DFT results

According to HSE06, monoclinic BiIr₂SbSe₂ (P2₁) has a Bi–neighbour distance averaged over the 4 closest atoms of 2.678 angstrom and a Sb–neighbour distance averaged over the 4 closest atoms of 2.618 angstrom.
At the r²SCAN level, orthorhombic BiZn₂Ti₂La₄As₃O₄ (Fmm2) shows a Bi–neighbour distance averaged over the 4 closest atoms of 2.796 angstrom.